Calculated properties

Task: estimate the r²SCAN+rVV10 result for C14 YRu₂.
Answer: bulk modulus B 183 GPa

Task: estimate the r²SCAN0 result for Ba₈Zr₇TiO₂₄ [No. 99].
Answer: calculated band gap 5.40 eV

Task: estimate the r²SCAN+rVV10 result for a (001) slab of Rb₂SrBr₄ [No. 55].
Answer: E_surf 0.32 J m⁻²

Task: estimate the r²SCAN+rVV10 result for Tl₂MoI₆ [No. 148].
Answer: ρ_calc 6.21 g/cc, formation energy with respect to competing phases 16 meV per atom, E_coh 2.63 eV atom⁻¹ and N(EF) 0.51 per eV per atom